Simulation summary

* luzonite-type In<sub>3</sub>GaAs<sub>4</sub> (space group P-43m, cubic), v<sub>As</sub> defect: a hydrogen-like model (on r2SCAN+rVV10's band mass) (remark: a hydrogen-like estimate) distance of the anion vacancy's deepest level from a band edge, by DD-RSH-CAM 0.00 eV, defect's donor level by DD-RSH-CAM, below the conduction-band bottom 0.00 eV
* NaLiAc2O2Te2 (space group P4/nmm): r2SCAN+rVV10 volume 24.1 Å³/atom
* Ni<sub>4</sub>GaGe (space group Pmn2<sub>1</sub>, orthorhombic): r²SCAN shear modulus 69 GPa, Young's modulus 185 GPa
* LaNiF<sub>6</sub> (space group P-1, triclinic): r2SCAN+U bulk modulus 81 GPa
* CoSbTe<sub>2</sub> (space group Immm, orthorhombic), (011) face, slab: large: RPBE adsorption energy of COOH by RPBE 0.23 eV, adsorption energy of HCOO by RPBE -0.13 eV, adsorption energy of COOH less that of HCOO by RPBE 0.37 eV
* metaarsenic acid (space group P-1, triclinic): HSE06 calculated band gap 4.92 eV
* Ca<sub>9</sub>In<sub>10</sub>Ge<sub>12</sub>O<sub>48</sub> (space group F222, orthorhombic): r²SCAN volume 12.6 Å³/atom
* Sc<sub>3</sub>Zr<sub>6</sub>Ga<sub>2</sub>Ge<sub>6</sub>Te (space group Pmmn, orthorhombic): r2SCAN, for its lowest face surface energy 0.10 J/m², work function 3.77 eV
* Pr<sub>2</sub>Ti<sub>3</sub>O<sub>9</sub> (space group Pnma, orthorhombic): r²SCAN energy of formation -3.48 eV/atom
* tin monosulfide (space group P2<sub>1</sub>/c, monoclinic), spin polarisation off: r2SCAN+rVV10 density 5.04 g/cm³, cohesive energy 3.78 eV/atom; vs experiment: SnS (Pnma): density = 5.08 g/cm³ (288 to 298 K), cohesive energy = 682 kJ/mol (heats of formation)
* AcCdSbSe (space group Pmmn, orthorhombic): r2SCAN+rVV10 calculated band gap 0.00 eV
* Cu<sub>2</sub>BeSiTeSe<sub>3</sub> (space group Pc, monoclinic): HSE06 calculated band gap 2.36 eV
* LiRh<sub>3</sub>Ga<sub>2</sub> (space group Cmmm, orthorhombic): r²SCAN calculated band gap 0.00 eV
* YTeCl (space group Pnma, orthorhombic): r²SCAN energy of formation -2.04 eV/atom
* CsThSnP<sub>3</sub> (space group Cmcm, orthorhombic), elements: metals: r²SCAN energy of the cheapest swap of two unlike atoms 2.78 eV
* bismuth stannate (space group P4<sub>1</sub>2<sub>1</sub>2, tetragonal): r2SCAN+rVV10 net moment 0.00 μB/atom